gaseous TaMe2⁺, triplet, cation of: dimethyltantalum
functional: ωB97M-V//ωB97X-D3(BJ)
remark: the singlet is spin-contaminated, so the true gap is probably about twice this
electronic energy of the singlet relative to the triplet: 0.10 eV